Computed values

Measurements on bulk In0.8Ga0.2Sb (alloy, F-43m) find a band gap of 0.23 eV (polycrystal, 300 K, electrical and optical). When ordered In0.8Ga0.2Sb (11-20) (space group R3m) (4.6 Å film) is calculated with PBEsol, the calculated direct band gap is 1.302 eV.

We ran HSE06+D3(BJ)-ATM on TiVO4 (010) (space group Pmn21) (7.4 Å film) and found that its total magnetic moment per atom is 0.17 Bohr magnetons per atom.

We ran r2SCAN on a neutral magnesium antisite on the scandium site in CsCl-type MgSc (32-atom cell) and found that its mean outward relaxation of the nearest neighbours around the defect is -0.015 Å and its largest displacement of a host atom is 0.016 Å.

We ran r2SCAN on a neutral native oxygen interstitial in anatase HfO2 (30-atom cell) and found that its largest displacement of a host atom is 0.729 Å.

We ran optB88-vdW on an atomically thin sheet of ordered SnS1.25Se0.75 (space group Cm) (2 layers) (remark: doubtful) and found that its ionization potential (IP) is 6.38 eV.

When a neutral vacant silicon site in ordered PtGe0.5Si0.5 (space group Pmma) (32-atom cell, from the pure elements) is calculated with PET-OMAD-S (machine-learned potential), the defect formation enthalpy ΔHf is 1.51 eV.

We ran PBEsol+D3 on Cd2PCl (space group P3m1) and found that its volume per atom is 26.2 A^3/atom.

When PbCdTe2 (space group R3m) is calculated with PBE+D3(BJ), the volume per atom is 37.5 A^3/atom.

We ran PBEsol on TiNi2Al3 (space group P-3m1) (remark: doubtful: it includes the strain energy of another functional's geometry) and found that its E_form is -0.29 eV/atom.

When a neutral carbon antisite on the silicon site (site 3 of 3) in ordered Sn0.5Si0.5C (space group P3m1) (36-atom cell, from the pure elements) is calculated with PBE (remark: doubtful: it includes the strain energy of another functional's geometry), the defect formation enthalpy ΔHf is 4.62 eV.

We ran EAM (force field) on TiPtNiAl3 (space group Amm2) (remark: doubtful: it relaxed to a cell whose proportions differ from the given one's by over 8%; without LO-TO splitting) and found that its top zone-centre optical mode is 310 cm^-1.

When a neutral vacant oxygen site in Ge2N2O (space group Cmc21) (30-atom cell) is calculated with PBEsol, the mean outward relaxation of the nearest neighbours around the defect is -0.266 Å and the largest displacement of a host atom is 0.316 Å.

When YSc2InN4 (space group I-4m2) is calculated with PBE0, the calculated largest energy gap near the Fermi level is 2.545 eV and the calculated occupied-unoccupied gap is 2.545 eV.

We ran PBEsol on a neutral vacant ruthenium site (next to 1 Ge, 6 Ru and 6 Si) in ordered RuGe0.25Si0.75 (space group R3) (32-atom cell, from the pure elements) and found that its defect formation enthalpy ΔHf is 1.55 eV.

We ran LAK on the (110) surface of Sn2S3Se (space group Imm2) (15.7 Å film) (remark: doubtful: it includes the strain energy of another functional's geometry) and found that its γ_surf is 0.32 J/m².

We ran LDA on LuIn3 (111) (space group Pm-3m) (10.3 Å film) and found that its vacuum work function is 4.31 eV.

When YRu3B2 (space group P6/mmm) is calculated with rev-vdW-DF2, the density of states N(E) averaged over approximately EF ± 0.4 eV is 0.685 states/eV per atom.

When a neutral native tin interstitial in CoSn2 (space group I4/mcm) (24-atom cell, Sn-rich) is calculated with PET-OMat-S (machine-learned potential), the defect formation enthalpy ΔHf is 5.12 eV.

We ran PBEsol on ordered Ge0.5Si0.5O2 (space group Pmn21) and found that its a is 2.785 Å, its unit-cell edge length b is 8.649 Å and its lattice parameter c is 4.301 Å.

When Mg3SSe2 (space group I-4m2) is calculated with PBEsol, the a is 4.135 Å, the lattice parameter c is 17.47 Å, the ρ is 2.924 g/cm3, the mean nearest-neighbour (NN) spacing is 2.513 Å and the closest atom–atom distance is 2.468 Å.

We ran PBEsol on a neutral vacant oxygen site (site 4 of 6) in MgZn5O6 (space group P3m1) (36-atom cell) and found that its calculated largest energy gap near the Fermi level is 1.244 eV and its calculated occupied-unoccupied gap is 1.244 eV.

We ran PBEsol on KH2OCl3 (space group Pc) and found that its Cl–neighbour distance averaged over the 2 closest atoms is 2.275 Å.

When Zr2GeSi3 (space group C2/m) is calculated with LDA (remark: doubtful: it includes the strain energy of another functional's geometry), the E_form is -0.74 eV/atom.

We ran PBE+D3(BJ) on Al5PAs3Sb (010) (space group Imm2) (6.1 Å film) (remark: doubtful: it includes the strain energy of another functional's geometry) and found that its γ_surf is 0.97 J/m².

We ran PBEsol on K4HfCS6 (010) (space group Imm2) (5.7 Å film) and found that its γ_surf is 0.26 J/m².

When a neutral B interstitial in YAl2 (space group Fd-3m) (24-atom cell, Y-rich) is calculated with PBEsol, the defect formation enthalpy ΔHf is 1.83 eV.

We ran r2SCAN on a bromine dopant on a selenium site (4-fold site) in wilkmanite (Ni3Se4) (1 in 16) and found that its a is 12.18 Å, its unit-cell edge length b is 3.616 Å, its lattice parameter c is 6.164 Å, its average distance from the impurity site to the 4 nearest atoms is 2.582 Å and its volume change per atom is 1.194 %.

We ran PBEsol on a mercury dopant on a nickel site in NiMn (space group P4/mmm) (1 in 18) (remark: doubtful) and found that its substitution energy E_sub is 5.28 eV.

We ran r2SCAN on a sheet of Ga2TeS and found that its calculated band gap is 1.38 eV.

When HfZr2W3N6 (space group P3) is calculated with LDA (remark: doubtful: it includes the strain energy of another functional's geometry), the E_form is -1.43 eV/atom.

We ran PBE+D3(BJ) on β-Si3N4 (0001) (4.4 Å film) and found that its ionization potential (IP) is 5.96 eV.

We ran PBE on Hf2ZrW3N6 (space group P-6) and found that its density of states N(E) averaged over approximately EF ± 0.4 eV is 0.119 states/eV per atom.